{"compound": "orthorhombic carnegieite AlNaO4Si", "method": "r2SCAN+rVV10", "theoretical band-gap energy [eV]": 5.37}
{"compound": "Na4MgSi2Se6", "space_group": "C2", "method": "DFT (r2SCAN)", "theoretical band-gap energy [eV]": 3.30, "observed": "band gap 2.85 eV (monoclinic)"}
{"compound": "Sn3S4", "space_group": "C2/m", "method": "hybrid DFT (HSE06)", "theoretical band-gap energy [eV]": 1.86}
{"compound": "ClGeH3", "space_group": "Cmc2_1, #36", "method": "rev-vdW-DF2", "theoretical band-gap energy [eV]": 4.42}
{"compound": "Ba3N2O12Si6", "space_group": "P-3, #147", "method": "hybrid DFT (HSE06)", "theoretical band-gap energy [eV]": 6.35, "observed": "optical gap 5.25 eV (powder, Tauc plot with exponent 1/2, diffuse reflectance)"}
{"compound": "O7P4Se", "space_group": "P-1, #2", "method": "G0W0 with spin-orbit coupling", "theoretical band-gap energy [eV]": 6.20}
{"compound": "Ag2Al2SeTe3", "space_group": "C2, #5", "method": "hybrid DFT (HSE06)", "theoretical band-gap energy [eV]": 2.04}
{"compound": "ordered Ba0.75Ca0.25O", "space_group": "Amm2, #38", "method": "hybrid DFT (HSE06)", "theoretical band-gap energy [eV]": 3.75}